Computed values

Within PET-OMat-S (machine-learned potential), W4NbMo5 (space group P4/mmm, No. 123) is found to have a ΔHf of -0.04 eV atom⁻¹.
GdNiSn4Ge2 (space group R-3m, No. 166) was studied in PBEsol, where its ΔHf equals -0.25 eV atom⁻¹.
Within PBEsol, Sr4Zr4O11 (space group Amm2, No. 38) is found to have a ΔHf of -3.23 eV atom⁻¹.
SrPtCuZn (space group R3m, No. 160) was studied in r2SCAN, where its ΔHf equals -0.54 eV atom⁻¹.
Within HSE06, Nb3Ir (space group Pm-3n) is found to have a ΔHf of -0.59 eV atom⁻¹.
PtCu6Al (space group P-6m2, No. 187) was studied in WC (remark: doubtful: it includes the strain energy of another functional's geometry), where its ΔHf equals -0.14 eV atom⁻¹.
AgTlO2 (space group R-3m, No. 166) was studied in SevenNet-l3i5 (machine-learned potential), where its ΔHf equals -0.48 eV atom⁻¹.
Within SevenNet-0 (machine-learned potential), Ca3STe2 (space group P-3m1, No. 164) is found to have a ΔHf of -1.79 eV atom⁻¹.
Within MACE-MPA-0 (machine-learned potential), SnGe2SSe2 (space group Imm2, No. 44) is found to have a ΔHf of -0.27 eV atom⁻¹.
Within PBEsol, TiGeO4 (space group Cm) is found to have a ΔHf of -2.35 eV atom⁻¹.
Within PET-MAD-S 1.6 (machine-learned potential), Cu2Te (space group P2_1/c, No. 14) (remark: doubtful: it includes the strain energy of another functional's geometry) is found to have a ΔHf of 0.02 eV atom⁻¹. Experimentally, Cu2Te (phase not stated) has a formation enthalpy of -10 kcal/mol (298 K).
Ru2O2BrCl3 (space group C2) was studied in r²SCAN+rVV10, where its ΔHf equals -0.95 eV atom⁻¹.